Simulation summary

At the PET-OMAD-S (machine-learned potential) level, Ga6NSb2PAs2 (Pm) shows a highest zone-center phonon frequency of the computed cell of 515.3 cm^-1. According to SCAN+rVV10, an Y atom occupying a Sc lattice site (next to 2 Hf and 10 Sc) in Hf$_{2}$Sc$_{7}$ (P$\bar{3}$1m) (x_Y = 14.3%) has a N(E) within ~0.4 eV of E$_{F}$ of 1.491 states/eV per atom. At the MS-PBEl level, Ta$_{2}$Si (Pnma) shows a N(E) within ~0.4 eV of E$_{F}$ of 0.357 states/eV per atom. At the GGA-PBEsol level, the (010) surface of Hg3Zn2Se2Te3 (Cm) (4.3 Å film) shows an E$_{vac}$ − E$_{VBM}$ of 5.28 eV.